Calculated properties

r2SCAN+rVV10 run on methylated amorphous SiO2 as a model for SiOCH, with 2.8 Si–CH3 nm⁻² and 1.4 OH nm⁻², reaction O-[C3H9Si]* + MoO2Cl2 → O-MoOCl2(O[C3H9Si])* at a full inhibitor layer of (dimethylamino)trimethylsilane (bound by SiMe3(NMe2) + H* → SiC3H9* + C2H7N; 0.7 per nm²), 1.45 nm² cell (remark: one patch of a glass that a learned potential made; the slab may have a lower form) finished: smaller reactive Si-O separation at the transition state = 1.96 angstrom, longer of the two Si-O distances involved in the reaction at the transition state = 1.99 angstrom, transition-state Mo–O distance (reacting atoms) = 2.23 angstrom